- Ta(NMe2)5 adsorbed on α-cristobalite SiO2(101) with 4.9 F per nm², molecular adsorbate, areal density 0.61 nm⁻²: r2SCAN+rVV10 minimum nonbonded Ta(ads)···F(surf) distance 3.77 Å